First-principles data

Q: What does DFT (r2SCAN) give for Fe5Te4 [P4mm]?
A: The density is 6.38 g/cm^3, the energy above the convex hull of competing phases is 31 meV per atom, the cohesive energy per atom is 3.69 eV atom⁻¹ and the DOS at EF is 0.39 per eV per atom.

Task: estimate the DFT (r2SCAN) result for a RhSn2(211) slab [I4/mcm, tetragonal].
Answer: surface formation energy 0.91 J/m2

Q: What does DFT (r2SCAN) give for the (01-12) surface of NaV3N4 [P-3m1]?
A: The surface formation energy is 0.89 J/m2.

Task: estimate the r²SCAN+rVV10 result for Cs4ZnSe3 [P213].
Answer: bulk modulus 19 GPa

Q: What does DFT (r2SCAN) give for LaPt5 [P6/mmm, hexagonal]?
A: The elastic shear modulus is 77 GPa and the Young's modulus is 205 GPa.

Task: estimate the DFT (r2SCAN) result for Y3BiN2 [Immm, orthorhombic].
Answer: formation energy per atom -1.59 eV atom⁻¹

Q: What does hybrid DFT (HSE06) give for Be2Ga5P5Se2 [Pmn21, orthorhombic]?
A: The total magnetic moment per atom is 0.00 μB/atom.

Q: What does DFT (r2SCAN) give for the (01-12) surface of GaAlO3 [R3c]?
A: The surface formation energy is 1.75 J/m2.

Task: estimate the DFT (r2SCAN) result for the point defect v_{Al}× in vanadium aluminum carbide MAX phase (aluminum chemical potential at its upper limit).
Answer: E_form 2.99 eV

Task: estimate the DFT (r2SCAN) result for Ga7MoSi8O28 [P1, triclinic].
Answer: elastic shear modulus 66 GPa and Young's modulus 167 GPa

Task: estimate the the study of adsorption in HSE06+D4 (starting from r²SCAN+rVV10's structures) result for a PdGaGeIrTe2(100) slab [P21/c, monoclinic] (slab: large).
Answer: CO adsorption energy (HSE06+D4) -0.88 eV

Task: estimate the r²SCAN+rVV10 result for K2MgSiS4 [P42/mcm].
Answer: total magnetic moment per atom 0.00 μB/atom

Q: What does r²SCANh give for Sc2Te3 (scandium(III) telluride) [R-3m, rhombohedral]?
A: The formation energy per atom is -1.44 eV atom⁻¹.

Q: What does DFT (r2SCAN) give for a Sr4HfIr2TaO12(112) slab [P-1, triclinic]?
A: The WF is 4.53 eV.

Task: estimate the r²SCAN+D4 result for SiSe2 [P21/c].
Answer: density 3.83 g/cm^3 and energy above the convex hull of competing phases -511 meV per atom
Experimentally, SiSe2 (phase not stated) has a density of 3.665 g/cm³.

Q: What does r²SCAN+rVV10 give for Ca4N2Se [Fd-3m, cubic]?
A: The density is 2.86 g/cm^3, the energy above the convex hull of competing phases is 88 meV per atom and the cohesive energy per atom is 4.33 eV atom⁻¹.

Task: estimate the DFT (r2SCAN) result for a B2 YRh(221) slab.
Answer: surface formation energy 1.52 J/m2

Q: What does DFT (r2SCAN) give for Ca2Re2O7 [Cmc21]?
A: The density is 6.86 g/cm^3, the energy above the convex hull of competing phases is 27 meV per atom and the cohesive energy per atom is 5.89 eV atom⁻¹.

Task: estimate the r²SCAN+rVV10 result for Cu2ZnSiS4 (copper zinc silicon sulfide) [C2/m, monoclinic].
Answer: elastic shear modulus 23.6 GPa and Young's modulus 61.6 GPa

Q: What does G0W0 with spin-orbit coupling give for PbSnP4N8 [Pc, monoclinic]?
A: The calculated band gap Eg is 3.81 eV.

Q: What does DFT (r2SCAN) give for a MgRhIr2AlGe(001) slab [Pnma, orthorhombic] (remark: on (001), O next to Mg, H to Ir)?
A: The r²SCAN barrier height ΔE‡ for dissociating adsorbed H2O is 0.65 eV and the transition-state (TS) energy for H2O splitting at the r2SCAN level is -0.12 eV.

Task: estimate the r²SCAN+rVV10 result for Mg4Sn11Te16 [P4/mmm].
Answer: density 6.01 g/cm^3, cohesive energy per atom 3.18 eV atom⁻¹ and DOS at EF 0.289 per eV per atom

Task: estimate the HSE06 (on a learned potential's structures, which DFT didn't relax again where its forces were small, with any size correction from that potential's own relaxations, and in HSE06's lattice) result for ScCrO3 (scandium chromite) [R3c, rhombohedral] (ion: O, by: vacancy, directions: 1) (remark: here with no correction for the supercell's size).
Answer: HSE06 migration energy for vacancy-mediated O diffusion along the most favorable pathway 1.00 eV

Q: What does r²SCAN+rVV10 give for Sc2TiO5 [Cmcm, orthorhombic]?
A: The density is 3.64 g/cm^3, the energy above the convex hull of competing phases is 13 meV per atom and the cohesive energy per atom is 7.15 eV atom⁻¹.

Task: estimate the HSEsol result for Ba12PbZn12ZrS28 [I4/m, tetragonal].
Answer: total magnetic moment per atom 0.00 μB/atom

Q: What does DFT (r2SCAN) give for Ti3PtN [Pm-3m]?
A: The density is 8.62 g/cm^3, the energy above the convex hull of competing phases is 18 meV per atom, the cohesive energy per atom is 6.24 eV atom⁻¹ and the DOS at EF is 0.45 per eV per atom.

Q: What does r²SCAN+rVV10 give for an AcBiO2Te(105) slab [I4mm, tetragonal]?
A: The surface formation energy is 0.80 J/m2.

Q: What does DFT (r2SCAN) give for Na5ErMo4O16 [I41/a]?
A: The elastic shear modulus is 25 GPa and the Young's modulus is 65 GPa.

Q: What does r²SCAN+rVV10 give for Cr2TiO8 [C2/m, monoclinic]?
A: The elastic shear modulus is 29 GPa and the Young's modulus is 66 GPa.

Task: estimate the r²SCAN+rVV10 result for orthorhombic antimony triselenide [Pnma, orthorhombic].
Answer: calculated band gap Eg 1.11 eV
Measurements on Sb2Se3 (Pnma) find a band gap of 1.2 eV (300 K).

Task: estimate the r²SCAN+rVV10 result for Ac2MgSiN4 [P21/m, monoclinic].
Answer: density 7.90 g/cm^3, energy above the convex hull of competing phases -6 meV per atom and cohesive energy per atom 5.62 eV atom⁻¹

Task: estimate the DFT (r2SCAN) result for the point defect V_{Al}× in Be15Al4O21 [P31m, trigonal] (aluminum chemical potential at its upper limit).
Answer: E_form 10.49 eV